wurtzite CdSe (P6₃mc) in which Br replaces 6.25% of the Se atoms, a dopant density of 1.1×10²¹ cm⁻³, ordered neutral dopants, lattice constants fixed at pristine r2SCAN+rVV10 values by r²SCAN (remark: not checked against measurements) → spin–orbit coupling (SOC) contribution to the Fermi level position above the conduction band bottom for rigid-band filling of the pure host to the same electron density 0.001 eV
InSb (F-43m) with Be on 6.25% of the In sites (9.0×10²⁰ cm⁻³), periodic array of neutral dopants, at the undoped r2SCAN+rVV10 lattice by r²SCAN (remark: not checked against measurements) → (E_VBM − EF)_SOC − (E_VBM − EF)_noSOC for the rigid-band pristine host with the same number of holes 0.196 eV
InP (F-43m) with Ca replacing 3.12% of the In atoms (6.1×10²⁰ cm⁻³), ordered neutral dopants, lattice constants fixed at pristine r2SCAN+rVV10 values by r²SCAN (remark: not checked against measurements) → (E_VBM − EF)_SOC − (E_VBM − EF)_noSOC for the rigid-band pristine host with the same number of holes 0.028 eV
Zn2SnO4 (P4122) with Sb on 12.5% of the Sn sites (1.5×10²¹ cm⁻³), periodic array of neutral dopants, at the undoped r2SCAN lattice by r²SCAN (remark: not checked against measurements) → spin–orbit coupling (SOC) contribution to the Fermi level position above the conduction band bottom for rigid-band filling of the pure host to the same electron density 0.000 eV